First-principles data

We ran a mean-field microkinetic model on rev-vdW-DF2 (worse than guessing on published processes) on thermal atomic layer deposition of Rh on Rh(211) using [RhCl(CO)2]2 and N2H4 (doses: 10 Pa for 2 s then 100 Pa for 10 s, with 5 s purges) (remark: this model missed its lab check; every site acts as a step edge in the model; the model has no sink for the precursor's carbon, so any that stays limits growth; unlimited, CVD-like growth from an endless supply of gas) and found that its net Rh growth per cycle at 300 °C is 260 atoms/nm² and its net Rh growth per cycle at 400 °C is 8800 atoms/nm².